First-principles data

[DFT-HSE06] MnSn2TaO8 (Immm, #71) (remark: doubtful: it includes the strain energy of another functional's geometry): energy relative to the Cmmm order = 9.202 meV/atom
[r²SCAN+rVV10] TaMo6Cr (Cm) (remark: doubtful: it includes the strain energy of another functional's geometry): energy relative to the Cmmm order = -5.923 meV/atom
[DFT-HSE06] Na2PbI4 (Imma, #74), ordered Imma structure with 46% unlike-atom pairs: energy relative to the Cmmm order = 39.06 meV/atom
[DFT-HSE06] Ca2SiTe4 (Imma), Imma order with 46% unlike pairs (remark: doubtful: it includes the strain energy of another functional's geometry): energy relative to the Cmmm order = 180.9 meV/atom
[GAM] Ag2AuCu5 (Imma, #74) (remark: doubtful: it includes the strain energy of another functional's geometry): energy relative to the Cmmm order = -7.273 meV/atom
[SevenNet-0 (machine-learned potential)] YTaBi2O8 (Immm, #71) (remark: doubtful: the cells may differ in a second way, such as a distortion that only some of them made, so their differences needn't come from the stated change): energy relative to the Cmmm order = -14.47 meV/atom